Computed values

| Compound | Symmetry | System | Method | Remark | Result |
|---|---|---|---|---|---|
| ferroelectric orthorhombic HfO$_2$ | - | In replacing Hf (In$_\text{Hf}$), total magnetization (μB): 1 for q = -2, 0 for q = -3 | DD-r2SCAN | one charge is never the lowest (negative U); the same atoms are lower as another defect | (-3/-2) level relative to the valence band maximum 5.73 eV; (-3/-2) level's depth below the conduction band minimum 1.14 eV |
| gaseous SbCl(NHtBu) | - | name: (tert-butylamido)chloroantimony | ωB97M-V//ωB97X-D3(BJ) | not checked against measurements | AEA 1.56 eV |
| alpha-Al2O3 | R-3c | Se on O's site, in its lowest form at each charge | DFT-r2SCAN | not checked against measurements | Ω$_{rel}$ at q = 0 18.5 Å³; slope of the defect formation energy versus biaxial strain in the (001) plane (tensile positive) for charge state 0 -468 meV/%; rate of change of the formation energy with uniaxial-stress tensile strain along [100], q = 0, lowest value over orientations -168 meV/%; strain derivative of the defect formation energy for uniaxial stress along [100] (tensile strain positive), charge state 0, maximum over defect orientations -163 meV/% |
| interstitial O near the interface of SiO$_2$ with the polar 4H-SiC faces, (0001) and (000-1) | - | 0.3 Å into 4H-SiC from interface 1, Si face (0001) of 4H-SiC against SiO$_2$, bonded to 1 C + 1 Si at charge 0 and to 4 Si at charge -2 | DFT-HSE06 | one site in one model; its depth differs with its charge | integrated spin density in charge state -1 1 μ_B; O–Si bond length, the shortest bond of the O atom, in charge state -1 1.755 angstrom; IAO charge on the oxygen atom (q = -1) -0.78 e; largest atomic Hirshfeld spin population, on C, charge state -1 0.33 μ_B |
| SiO$_2$ on Si$_{0.75}$Ge$_{0.25}$(110) pseudomorphic to Si | - | Si dangling bond (backed by three Si, a centre of the Pb family) with added F (charge 0; 0.3 Å into the Si0.75Ge0.25 from the interface; nearest its centre are Si at 0.8 Å, F at 0.8 Å and Si at 2.7 Å) in a stack | PBEsol on HSE06 geometries | atoms' shifts narrowly missed their lab check; one small model of the interface | initial-state contribution to the defect-induced Si 2p binding-energy shift of an atom 3.8 Å from the defect's center 0.02 eV; initial-state contribution to the defect-induced O 1s binding-energy shift of an atom 3.8 Å from the defect's center -0.10 eV; initial-state contribution to the defect-induced O 1s binding-energy shift of an atom 3.9 Å from the defect's center -0.06 eV; initial-state ΔBE(Si 2p) due to the defect (avg. of 2 atoms, 4.0 Å from defect center) -0.03 eV; initial-state contribution to the defect-induced O 1s binding-energy shift of an atom 4.2 Å from the defect's center -0.05 eV; initial-state contribution to the defect-induced Si 2p binding-energy shift of an atom 4.2 Å from the defect's center -0.06 eV |
| InGaZnO$_4$ (amorphous, surface OH: 6.9 nm⁻²) | - | band of the antisymmetric deformation of CH3 bonded to Ga (4 modes per cell) at the reacting site before the step O-GaMe2* + H2O → O-GaMe(OH)* + CH4 (earlier: GaMe3 binds at O-H and loses Me as CH4), 1.2 nm² supercell | r2SCAN+rVV10 | such values missed their lab check in r2SCAN+rVV10; one small patch, and a learned potential made the glass | min. harmonic freq. in the band 1437 cm⁻¹; harmonic wavenumber of the highest mode in the band 1448 cm⁻¹ |
| N_O with an additional H near the a-SiO$_2$/a-InGaZnO$_4$ interface, model 2 | - | 3.5 Å deep in a-InGaZnO$_4$, measured from interface 2 | DFT-r2SCAN | one site in one model; the passivant doesn't stay bonded at the defect; not checked against measurements | binding energy E$_b$ referenced to an isolated H atom, positive for a bound state, for the Fermi level at the valence band maximum of amorphous InGaZnO$_4$ 4.62 eV |
| 4H-SiC | P6$_3$mc | Er replacing Si (Er$_\text{Si}$), 4H polytype, quasi-cubic Si site, q = +1, spin moment 2 μ$_B$, defect density 1e20 cm⁻³, without phonon-carrier scattering, isotropic average | r2SCAN + T-matrix and Boltzmann transport | this method missed its lab check on dopants that give free carriers; the defect's scattering is probably a little low; leaves out scattering by the defect's spin or reorientation; rough, as its electronic state depends on the k-points; sensitive to a small gap between the defect's levels | κ$_{ph}$ at T = 200 K 159 W/m·K; κ$_{ph}$ at T = 400 K 101 W/m·K; κ$_{ph}$ at T = 600 K 76.8 W/m·K |
| Ta(cyclo[CCHCHCHCH])Cp adsorbed on N-terminated ε-TaN(10-11) | - | - | optB88-vdW//rev-vdW-DF2 | the same calculation in rev-vdW-DF2 missed its lab check; an adsorbate's ring lies on the surface, and has nearly left its metal | formation energy w.r.t. Ta(s) + CH$_4$(g) + H$_2$(g) 7.51 eV |
| (101)-oriented alpha-cristobalite SiO$_2$ with 4.9 Q3 Si-OH surface sites per nm² | - | band of the Si-O stretch of OH bonded to Si (mixed with the motion of the slab's own bonds; the lower in wavenumber of 2 such; 3 modes per cell) at the reacting site after the step O-SiMe3* + MoO2Cl2 → O-MoO2Cl* + SiMe3Cl (earlier: SiMe3(NMe2) binds at O-H and loses NMe2 as HNMe2), 1.6 nm² supercell | r2SCAN+rVV10 | not checked against measurements; the product may have lower forms | infrared intensity I$_⊥$ (per cell, field perpendicular to the surface plane) 160 km/mol |
| ordered In$_{0.25}$Al$_{0.75}$As | P$\bar{4}$3m | interstitial Zn (Zn$_\text{i}$), ordered phase of the alloy | G₀W₀@r2SCAN + r2SCAN relaxation energies | a lower state may be missing; not converged with the cell's size; not checked against measurements | (0/+2) level relative to the valence band maximum 1.43 eV |
| clean Cu(100) | - | Si atom (in Cl5Si2; bonded to 2 Cl and Si, and to 2 Cu of the surface) of reacted Si2Cl6 (split into Cl5Si2 (on Cu) and Cl (on Cu)), surface coverage 0.99 nm⁻² | r2SCAN on r2SCAN+rVV10 geometries | other products may be lower | Si Bader charge (ground state) 1.45 e; Si Bader charge (core-hole state, incl. hole charge) 0.48 e; ΔN$_{Bader}$ of the adsorbate (core-hole state minus ground state, overestimates charge transfer) 1.01 |
| splitting of surface-bound SiHI$_2$ into adsorbed SiI$_2$ and one hydrogen adatom on the silicon-terminated (110) face of Mo$_3$Si precovered with 4.4 chlorine atoms per square nanometer | - | 1.35 nm² surface supercell | harmonic transition-state theory on rev-vdW-DF2 | this method missed its lab check on clean surfaces' barriers | common logarithm of the rate constant of the back reaction in s⁻¹ per site, at 300 °C and unit coverages 11.6 |
| wurtzite GaN | P63mc | W on Ga's site, charge +1, spin 1, about C3v symmetry, nucleus: N with 3 Ga at 1.98 Å and 1 W at 2.03 Å, 2.03 Å from the atom with the most spin | r2SCAN on HSE06 geometries | in a test radical the isotropic part was over 25% off the all-electron value | a$_{iso}$(¹⁴N) 0.06 MHz; ¹⁴N anisotropic hyperfine constant b (A∥ = a + 2b) -0.95 MHz |
| rutile SnO$_2$ | - | C replacing O (C$_\text{O}$), charge +3, spin 1/2, about C1 symmetry, nucleus: O with 1 C at 1.38 Å and 2 Sn at 2.25 to 2.29 Å, 1.38 Å from the atom with the most spin | PBEsol on HSE06 geometries | this charge is never the stable one; a lower, rearranged state exists | a$_{iso}$(¹⁷O) -1.39 MHz; uniaxial hyperfine constant b of the oxygen-17 nucleus (A∥ = a + 2b) -7.33 MHz; ¹⁷O quadrupole coupling constant -7.21 MHz; atomic spin population (Voronoi partitioning) 0.046 electrons |
| bare Ge(100), with buckled dimers (p(2×2)) | - | band of the rock of CH3 bonded to N (mixed with the antisymmetric N-C stretch of CH3 bonded to N; the 4th highest in wavenumber of 4 such; one mode per cell) at the reacting site after the step SiMe3(NMe2) → SiMe3* + NMe2*, 1.3 nm² cell | r2SCAN+rVV10 | the product may have lower forms | proportion of the band due to the named motion 67 % |
| HCOOH* → HCO* + OH* on N(CH$_3$)$_2$-precovered Mo(110) (2.7 N(CH$_3$)$_2$/nm²) | - | 1.12 nm² surface supercell | optB88-vdW//rev-vdW-DF2 | the same calculation in rev-vdW-DF2 missed its lab check on clean surfaces' barriers; any barrier to entering the layer is left out | transition-state energy referenced to the vapour-phase reactant -1.48 eV |
| zinc-blende GaP | - | H-Cd pair (H$_\text{i}$–Cd$_\text{Ga}$), charge -1, spin 1/2, about C3v symmetry, nucleus: P with 1 H at 1.51 Å, 3 Ga at 2.35 to 2.36 Å and 1 Cd at 2.68 Å, 1.51 Å from the atom with the most spin | r2SCAN on HSE06 geometries | this charge is never the stable one | atomic spin population (Voronoi partitioning) 0.117 electrons |
| hexagonal La2O3 | P-3m1 | C on O's site, net spin 0 μB at charge +4 and 1 μB at charge +3, in a metastable form at charge +4 | DFT-HSE06 | one charge is never the lowest (negative U); such values missed their lab check | Franck–Condon relaxation energy in charge state +4 after a vertical transition from charge state +3 1.32 eV; S$_{HR}$ in charge state +4, from the geometry of charge state +3 41; effective phonon frequency ħΩ for charge state +4 in the +4/+3 configuration coordinate diagram 28 meV; Franck–Condon relaxation energy in charge state +3 after a vertical transition from charge state +4 1.27 eV; S$_{HR}$ in charge state +3, from the geometry of charge state +4 42; effective phonon frequency ħΩ for charge state +3 in the +4/+3 configuration coordinate diagram 26 meV |
| thermal ALD of HfN on Hf/N-terminated HfN(100) from Hf(N(CH3)2)4, then H2, then NH3 | - | doses: 10 Pa for 2 s then 100 Pa for 10 s then 100 Pa for 10 s, with 5 s purges | a mean-field microkinetic model on r2SCAN+rVV10//rev-vdW-DF2 (worse than guessing on published processes) | this model missed its lab check; the model lacks some of a nitride's states, so a lack of growth may be false; growth from the precursor alone may be false; the model has no sink for the precursor's carbon, so any that stays limits growth; self-limited growth, off the film's composition | net number of Hf atoms deposited per unit area per cycle at 300 °C 0.25 atoms/nm²; net number of N atoms deposited per unit area per cycle at 300 °C 0.33 atoms/nm² |
| splitting of surface-bound SiH$_3$N(CH$_3$)$_2$ into adsorbed SiH$_2$N(CH$_3$)$_2$ and one hydrogen adatom on the silicon-terminated (111) face of NiSi$_2$ precovered with 15.6 nickel atoms per square nanometer | - | 1.15 nm² surface supercell | rev-vdW-DF2 | - | Si-H separation at the saddle point for the dissociating bond 3.07 angstrom; absolute value of the transition-state imaginary frequency, frozen slab 402 cm⁻¹; q$_{ads}$(TS), net Bader charge -0.31 e; E$_{ZPE}$(TS) − E$_{ZPE}$(IS) -0.06 eV |
| InF$_3$(01$\bar{1}$2) | - | ligand transfer F* + Ga(CH3)3 → CH3* + GaF(CH3)2, which hands CH3 to a top In atom (originally bonded to 6 F), surface unit cell of 1.17 nm² | HSE06-D3(BJ)//r2SCAN+rVV10 | r2SCAN+rVV10 missed its lab check on barriers; a higher saddle may lie on the way; a ligand has nearly transferred in the adsorbed state; the barrier may be largely the molecule's release from another site; the saddle may be that of another motion | activation barrier relative to the adsorbed state 0.77 eV |
| outward diffusion of oxygen at the Si/Ti-terminated C54-TiSi$_2$(131) surface | - | lattice labelled with a < b < c, θ = 1.4 O atoms nm⁻², segregation from the preferred site no more than 2.15 Å deep to the preferred surface site | RPBE on rescaled rev-vdW-DF2 geometries | not checked against measurements; run without spin, though it may be magnetic | zero-point-exclusive overall barrier height 0.10 eV |
| cubic BAs | F-43m | Cu on B's site, in its lowest form at each charge | DD-r2SCAN | not checked against measurements | lowest principal elastic dipole moment at charge -1 and E$_F$ = E$_v$ (positive sign: defect expands the lattice) 4.7 eV; elastic dipole P$_{mid}$ (intermediate eigenvalue, positive for outward expansion of the crystal), charge -1, E$_F$ = VBM 12.8 eV; largest principal value of the elastic dipole tensor in charge state -1 with the Fermi level at the VBM (positive for lattice expansion) 12.8 eV |
| reaction Si3H8* → SiH3SiH2* + SiH3* on Si-terminated IrSi(011) (axes b < a < c) precovered with 8.9 Cl per nm² | - | 1.57 nm² surface supercell | RPBE//rev-vdW-DF2 | not checked against measurements | reaction energy E$_{rxn}$, non-interacting separate adsorbates -0.47 eV |
| polar o-phase of ZrO$_2$ (Pca2₁) | - | (101) film, +2% biaxial strain, homogeneous switching via the tetragonal phase | r2SCAN+rVV10 | - | transition-state cell volume normalized per cation site 34.48 Å³; calculated band-gap energy (at the transition state) 4.55 eV |
| O adsorbed on Rh(100) | - | O areal density 1.7 nm⁻², minimum-energy site | BEEF-vdW on rescaled rev-vdW-DF2 geometries | the same calculation in rev-vdW-DF2 missed its lab check on pure metals | ΔE$_{ads}$ for H$_2$O(g) + * → O* + H$_2$(g) (negative if exothermic) 0.45 eV |
| the reaction Nb(CH3)* → Nb* + CH3* on Si-terminated NbSi2(10-12) precovered with 9.8 Si per nm² | - | 1.53 nm² cell | RPBE//rev-vdW-DF2 | this method puts whole depositions too far uphill; the surface itself rearranges | reaction energy E$_{rxn}$, non-interacting separate adsorbates -0.70 eV |
| Si(100)-2×1 saturated with coadsorbed OH and H (one pair per dimer, all OH on one side of the row) | - | reaction O-H* + O-SiH(NMe2)2* → (O)2SiH(NMe2)* + HNMe2 (later ligand exchange; following O-H* + SiH(NMe2)3 → O-SiH(NMe2)2* + HNMe2; the grafted Si is bonded to one O of the surface), 1.18 nm² surface cell | transition-state theory on RPBE//r2SCAN+rVV10 | r2SCAN+rVV10 missed its lab check on barriers; may be largely strain | common logarithm of the barrier-crossing rate coefficient in s⁻¹ at 100 °C 0.8; common logarithm of the barrier-crossing rate coefficient in s⁻¹ at 200 °C 3.4; common logarithm of the barrier-crossing rate coefficient in s⁻¹ at 300 °C 5.1; common logarithm of the barrier-crossing rate coefficient in s⁻¹ at 400 °C 6.3 |
| the gas-phase dissociative ionization e⁻ + SnMe2(NMe2) → SnMe2 + NMe2⁺ (rearranged) + 2 e⁻ | - | - | r2SCAN-D4//ωB97X-D3(BJ) | not checked against measurements | thermochemical onset at 0 K 7.57 eV |
| the aqueous cleavage of the Si-O bond of Si(CH2OH)(OH)2-OSiH3 (a cluster model of a low-k film or a silane's monolayer) by F⁻ | - | 3 further explicit waters, etchant at 1 mol/L, associative path | ωB97M-V/SMD//B3LYP-D4 | this method missed its lab check | ΔG‡ component at 25 °C from the electronic energy in vacuum -132.9 kJ/mol; continuum solvation contribution to the Gibbs energy of activation at 25 °C 102.2 kJ/mol; vibrational zero-point term in the activation Gibbs energy at T = 25 °C 19.4 kJ/mol; thermal enthalpy contribution to the Gibbs free energy of activation at 25 °C -8.3 kJ/mol; entropic contribution (−TΔS‡) to the Gibbs free energy of activation at 25 °C 74.4 kJ/mol |
| Ru(cymene)(tmm) adsorbed on Ru(0001) precovered with 7.5 NH per nm² | - | 1.59 nm² cell, cymene: p-cymene, tmm: trimethylenemethane | rev-vdW-DF2 | this method missed its lab check on clean surfaces; the layer has a lower arrangement that the search missed; it binds differently on the clean surface | ΔE$_{ads}$ relative to the clean surface (positive = weaker adsorption) 0.83 eV |